## H adatom on the Rh(111) surface with an initial H areal density of 7.6 nm⁻², A = 1.57 nm²
rev-vdW-DF2 results
nearest surface Rh distance from adsorbate H: 1.84 Å